Calculated properties

At the r2SCAN+rVV10 level, a free-standing (111) film of 5 cation layers cut from polar orthorhombic (Pca21) HfO2 (polar axis c, with 4 × (O replaced by NH) on each face per 45 Å² cell) (remark: not checked against measurements) shows an average M–(μ_2-NH) bond length at the P− surface of 2.09 Å, a ⟨q$_{Bader}$⟩ for NH coordinated by 2 cations on the negative polar face of -1.19 e, an average M–(μ_3-NH) bond length at the P− surface of 2.27 Å, a ⟨q$_{Bader}$⟩ for NH coordinated by 3 cations on the negative polar face of -1.24 e, an average M–(μ_2-NH$_2$) bond length at the P− surface of 2.29 Å and a ⟨q$_{Bader}$⟩ for NH$_2$ coordinated by 2 cations on the negative polar face of -0.63 e.